{"compound": "(Mg, Hf)-codoped w-GaN with Mg on 8.33% and Hf on 8.33% of cation sites", "system": "zero external stress, random alloy modelled by one Ga40Mg4Hf4N48 SQS", "method": "r²SCAN", "remark": "not checked against measurements", "electromechanical coupling kt² [%]": 3.9}
{"compound": "(Zn, Ti)-codoped w-GaN with Zn on 16.7% and Ti on 16.7% of cation sites", "system": "(0001) film, +2% biaxial strain, one Ga32Zn8Ti8N48 SQS", "method": "r²SCAN", "remark": "not checked against measurements", "electromechanical coupling kt² [%]": 4.8}
{"compound": "wurtzite AlN doped with 8.33% Y on the cation sites", "system": "(0001) film, -3% biaxial strain, one Al44Y4N48 SQS", "method": "r2SCAN+rVV10", "remark": "this method missed its lab check", "electromechanical coupling kt² [%]": 3.7}
{"compound": "(In, Lu)-codoped w-AlN with In on 4.17% and Lu on 4.17% of cation sites", "system": "zero external stress, random alloy modelled by one Al44In2Lu2N48 SQS", "method": "r2SCAN+rVV10", "remark": "this method missed its lab check", "electromechanical coupling kt² [%]": 7.5}
{"compound": "(Ca, Ti)-codoped w-GaN with Ca on 4.17% and Ti on 4.17% of cation sites", "system": "zero external stress, random alloy modelled by one Ga44Ca2Ti2N48 SQS", "method": "LDA", "remark": "not checked against measurements", "electromechanical coupling kt² [%]": 2.2}
{"compound": "wurtzite AlN with Ca on 16.7% of the cation sites and Hf on 16.7% of the cation sites", "system": "(0001) film at 0% biaxial strain, one quasi-random Al32Ca8Hf8N48 cell", "method": "r²SCAN", "remark": "the same calculation in r2SCAN+rVV10 missed its lab check", "electromechanical coupling kt² [%]": 9.2}
{"compound": "(Ca, Nb)-codoped w-GaN with Ca on 4.17% and Nb on 2.08% of cation sites", "system": "zero external stress, random alloy modelled by one Ga45Ca2NbN48 SQS", "method": "r2SCAN+rVV10", "remark": "not checked against measurements", "electromechanical coupling kt² [%]": 2.1}
{"compound": "wurtzite GaN with Mg on 16.7% of the cation sites and Ta on 8.33% of the cation sites", "system": "stress-free, one quasi-random Ga36Mg8Ta4N48 cell", "method": "r²SCAN", "remark": "not checked against measurements", "electromechanical coupling kt² [%]": 3.0}
{"compound": "wurtzite Al0.67Sc0.33N with substitutional Ca (8.33% of cations) and substitutional O (8.33% of anions)", "system": "zero external stress, random alloy modelled by one Al28Sc16Ca4N44O4 SQS", "method": "r²SCAN", "remark": "the same calculation in r2SCAN+rVV10 missed its lab check", "electromechanical coupling kt² [%]": 18.9}
{"compound": "wurtzite GaN doped with 25% Yb on the cation sites", "system": "zero external stress, random alloy modelled by one Ga36Yb12N48 SQS", "method": "LDA", "remark": "not checked against measurements", "electromechanical coupling kt² [%]": 8.5}
{"compound": "(Mg, Zr)-codoped w-AlN with Mg on 8.33% and Zr on 8.33% of cation sites", "system": "zero external stress, random alloy modelled by one Al40Mg4Zr4N48 SQS", "method": "LDA", "remark": "the same calculation in r2SCAN+rVV10 missed its lab check", "electromechanical coupling kt² [%]": 12.9}
{"compound": "Sc-doped wurtzite GaN with Sc on 16.7% of cation sites, filling adjacent (0001) planes one after another", "system": "Ga40Sc8N48 cell at its equilibrium lattice parameters", "method": "LDA", "remark": "not checked against measurements", "electromechanical coupling kt² [%]": 2.2}